DFT results

crystal; case; method; H-C distance at the transition state (a bond that the reaction forms) [Å]; N-H distance at the transition state (a bond that the reaction breaks) [Å]; lower bound on the transition state's imaginary frequency [cm-1]
otherwise uncovered (11-20) surface of GaN; "reaction NH3(g) + C2H5* → NH2* + C2H6(g) (exchange with a surface group; the molecule's H atom bonds to the surface group's C atom, and the rest of the molecule stays on the surface) at a surface Ga atom, neighbouring N site occupied by H, cell area 1.14 nm²"; r2SCAN+rVV10; 1.26; 1.56; 659